Computed values

Within HSE06, Ti2CaBaO6 [Amm2] is found to have a calculated band-gap energy of 3.69 eV.
PdNi15Mn4 [P4/mmm] was studied in r2SCAN, where its incompressibility equals 192 GPa.
BeCd4Te5 [I-4] was studied in HSE06, where its calculated E_g^dir equals 1.92 eV and its calculated E_g^SOC equals 1.62 eV.
The (112) surface of In2Ag2Ba [Pnma] was studied in r2SCAN, where its surface energy σ equals 0.70 J/m².